First-principles data

Compound, Space group, Case, Theory, Remark, Enthalpy of formation [eV atom⁻¹], expt.
orthorhombic Tl2Co2Si2O7, Ama2, -, PBE+U, -, -2.12, -
monoclinic Sb4O4SeTe, C2/m, -, r2SCAN, doubtful: it includes the strain energy of another functional's geometry, -0.88, -
tetragonal PbSn4SeTe4, I4mm, -, PET-MAD-S 1.6 (machine-learned potential), -, -0.34, -
GeSnO3, Amm2, -, MACE-MPA-0 (machine-learned potential), -, -1.39, -
rhombohedral CePbGa2O6, R32, -, SevenNet-0 (machine-learned potential), -, -2.06, -
Cu3PTe4, I-42m, -, PET-OMat-S (machine-learned potential), -, -0.02, -
tetragonal CeRh2P2, P4/nmm, -, MACE-MPA-0 (machine-learned potential), -, -1.14, -
Tl-1201 (Sr2CuTlO5), -, -, MACE-MPA-0 (machine-learned potential), -, -1.75, -
GaB5N4P2, Amm2, -, LDA, doubtful: it includes the strain energy of another functional's geometry, -0.22, -
AgMnSi, F-43m, -, SevenNet-l3i5 (machine-learned potential), -, 0.30, -
rhombohedral In2GaAuSb4, R3m, -, PBE, -, -0.03, -
trigonal CdBi2Sb2Te7, P3m1, -, rev-vdW-DF2, -, -0.20, -
monoclinic In2Ga3Al3N8, Pm, Pm order with 53% unlike pairs, LDA, doubtful: it includes the strain energy of another functional's geometry, -0.88, -
Sn2Mo2S7Se, Pm, -, LDA, doubtful: it includes the strain energy of another functional's geometry, -0.48, -
monoclinic NaTlSb2S4, C2/m, -, PBE+D3, -, -0.61, -
BiSb3SeTe5, R3m, -, PET-MAD-S 1.6+D3(BJ) (machine-learned potential), -, -0.20, -
rutile TiO2, -, -, r2SCAN, doubtful: it includes the strain energy of another functional's geometry, -3.33, "formation enthalpy = -944 kJ/mol (rutile, 298 K)"
hexagonal TaW2N3, P-6m2, -, LDA, -, -0.86, -
cubic NaCr7O12, Im-3, -, PBE+U, -, -2.10, -
rhombohedral NbSiC2, R3m, -, PBE, -, 0.10, -
orthorhombic ZrTa3Si4, Pmm2, -, PBEsol, doubtful: it includes the strain energy of another functional's geometry, -0.37, -
Ag4HfS4, I-42m, -, PET-OMAD-S (machine-learned potential), -, -0.51, -
trigonal Ga3AlN2P2, P3m1, -, PBEsol, -, -0.45, -
monoclinic MnGaSe2I, P2/m, -, PBEsol, not the ground state, -0.21, -
trigonal HfTiWN3, P3m1, -, LDA, -, -1.55, -
trigonal Al5GaAs6, P31m, -, vdW-DF-C09, doubtful: it includes the strain energy of another functional's geometry, -0.44, -
rhombohedral CdPtBr6, R-3m, -, PBE+D3(BJ), -, -0.64, -
orthorhombic NiCu, Cmmm, -, PET-OMat-S (machine-learned potential), -, 0.06, -
monoclinic GeWSe4, P2/m, -, vdW-DF, -, -0.22, -
cubic LiCaAgAl, F-43m, -, r2SCAN, doubtful: it includes the strain energy of another functional's geometry, -0.14, -
tetragonal Sc3Y2N5, I4/mmm, -, PBE, doubtful: it includes the strain energy of another functional's geometry, -1.79, -
WC-type NbN, -, -, PBE, -, -1.17, NbN (hexagonal): formation enthalpy = -56.8 kcal/mol